Crystal  Case  Method  Remark  Result
V_Si near the polar-face nitrided SiO₂–4H-SiC interface  0.6 Å into the 4H-SiC from interface 1, the Si face, (0001), of 4H-SiC against nitrided SiO2, at a site bonded to 3 C + 1 N  r2SCAN  one site in one model; the same calculation in HSE06 missed its lab check  effective correlation energy U (charge -3) 0.33 eV
interstitial H at the interfaces of SiO₂ on both polar surfaces of Al₀.₂₅Ga₀.₇₅N  Al₀.₂₅Ga₀.₇₅N(0001) metal face/a-SiO₂ interface 1, 1.5 Å into the SiO₂, coordinated to 1 O at q = +1, to 1 Ga at q = -1  HSE06  one site in one model; the H stays a proton, with its electrons on the stack's own atoms; this method missed its lab check  effective correlation energy U (charge 0) -1.76 eV